Simulation summary

When Al on Si's site next to Al on Si's site in 4H-SiC (P63mc) (4H polytype, charge 0, spin 1, on the quasi-cubic site of Si and the quasi-cubic site of Si, about Cs symmetry, nucleus: Si with 4 C at 1.86 to 1.90 Å, 3.75 Å from the atom with the most spin) is calculated with r2SCAN on HSE06 geometries (remark: the ground state is unsure; probably depends on the cell's size; the isotropic part lacks core polarization), the isotropic ²⁹Si hyperfine coupling a is 7.72 MHz and the axial ²⁹Si hyperfine coupling b (A∥ = a + 2b) is -0.27 MHz.
When a pair made of Au at a substitutional site and the Li interstitial in elemental silicon (charge 0, spin 1, about C3v symmetry, nucleus: Si with 4 Si at 2.36 Å, 5.95 Å from the atom with the most spin, mean of 6 alike) is calculated with HSE06 hybrid DFT (remark: the ground state is unsure; the isotropic part lacks core polarization), the isotropic ²⁹Si hyperfine coupling a is -10.9 MHz and the axial ²⁹Si hyperfine coupling b (A∥ = a + 2b) is -2.21 MHz.
When a pair made of a C atom occupying a Si lattice site and a Hf atom occupying a Si lattice site in alpha-quartz silicon dioxide (charge +1, spin 1/2, about C1 symmetry, nucleus: Si with 4 O at 1.59 to 1.68 Å, 1.68 Å from the atom with the most spin) is calculated with DD-PBE0 on HSE06 geometries (remark: the isotropic part lacks core polarization), the isotropic ²⁹Si hyperfine coupling a is 39.2 MHz and the axial ²⁹Si hyperfine coupling b (A∥ = a + 2b) is -0.80 MHz.
We ran DD-PBE0 on HSE06 geometries on a pair made of a C atom occupying a Si lattice site and a Ti atom occupying a Si lattice site in β-trisilicon tetranitride (charge -1, spin 1/2, about Cs symmetry, nucleus: Si with 4 N at 1.73 to 1.74 Å, 4.74 Å from the atom with the most spin) (remark: the isotropic part lacks core polarization) and found that its isotropic ²⁹Si hyperfine coupling a is -3.76 MHz and its axial ²⁹Si hyperfine coupling b (A∥ = a + 2b) is -0.35 MHz.
When Cu on Hf's site in HfSiO4 (I41/amd) (charge -1, spin 1, about C2v symmetry, nucleus: Si with 4 O at 1.63 Å, 3.39 Å from the atom with the most spin, mean of 2 alike) is calculated with PBEsol on HSE06 geometries (remark: the isotropic part lacks core polarization), the isotropic ²⁹Si hyperfine coupling a is -2.42 MHz and the axial ²⁹Si hyperfine coupling b (A∥ = a + 2b) is -0.89 MHz.
We ran DD-PBE0 on HSE06 geometries on a Mn atom occupying a Si lattice site in zinc-blende SiGe (No. 216) (an ordered alloy, charge -1, spin 2, about Cs symmetry, nucleus: Si with 4 Ge at 2.37 to 2.41 Å, 3.95 Å from the atom with the most spin, mean of 2 alike) (remark: may be spin-contaminated; the isotropic part lacks core polarization) and found that its isotropic ²⁹Si hyperfine coupling a is -5.81 MHz and its axial ²⁹Si hyperfine coupling b (A∥ = a + 2b) is -0.40 MHz.